DFT results

Hf5Te4 (I4/m) | rev-vdW-DF2 | DOS near E_F (about ±0.4 eV): 0.585 states/eV per atom
tetragonal Co2PtNi2Al5 (#99) | HISS | DOS near E_F (about ±0.4 eV): 0.238 states/eV per atom
orthorhombic ordered Cd0.5Hg0.5O (#59) | DFT-LDA (remark: doubtful: it includes the strain energy of another functional's geometry) | E_mix (ref. HgO and CdO, both Pnma): 69.34 meV per atom
orthorhombic Re3Fe3Ga2 (#47) | PET-OMat-S (machine-learned potential) | volume: 14 Å³/atom
tetragonal Ti4FeRh (#123), (110) slab, 8.5 Å film | r2SCAN meta-GGA | mean distance to the closest neighbouring atom: 2.504 Å | separation of the film's two opposite outermost atomic planes: 6.397 Å | minimum interatomic distance: 2.402 Å
1T-TaS2 | optB88-vdW | DOS near E_F (about ±0.4 eV): 0.488 states/eV per atom
SrLaZn2Si2 (P-3m1), (11-20) surface, 4.2 Å film | r2SCAN meta-GGA | workfunction: 3.1 eV
Co2TeO3Cl2, 2D sheet | HISS | VBM depth below vacuum: 8.6 eV